Computed values

Compound	Functional	Remark	Result
F-43m CdS(110) on P42/mnm TiO2(110)	r2SCAN+rVV10 with HSE06 band edges	-	valence offset (film less substrate) 1.96 eV; conduction offset (film less substrate) 0.693 eV
Lu on Cd2SeTe(110)	r2SCAN with HSE06 band edges	this method failed a lab check: a barrier's change between two contacts on one III–V crystal; this method failed a lab check: a barrier's change between two nitrides or other such compounds on Si or Ge	electron barrier -0.344 eV; hole barrier 1.44 eV
A15 W(110) on top of t-HfO2(100), coincidence cell 3	r2SCAN+rVV10 with HSE06 band edges	this method failed a lab check: a barrier's change between two metals on one substrate	electron barrier 2.41 eV; hole barrier 3.90 eV
Ti3Al(10-10) on top of Ba2SnO4(001), coincidence cell 2	r2SCAN+rVV10 with HSE06 band edges	this method failed a lab check: a barrier's change between two metals on one substrate	electron barrier 0.0368 eV; hole barrier 4.38 eV